{"formula": "MnPt6Zn5", "sg": "Cmmm", "case": "neutral Zn vacancy", "xc": "r²SCAN", "vacancy-induced Δμ_tot [Bohr magnetons]": 0.00}
{"formula": "rhombohedral Ca-Pt compound Ca3Pt2", "sg": "R-3", "case": "neutral calcium monovacancy", "xc": "r²SCAN", "vacancy-induced Δμ_tot [Bohr magnetons]": 0.00}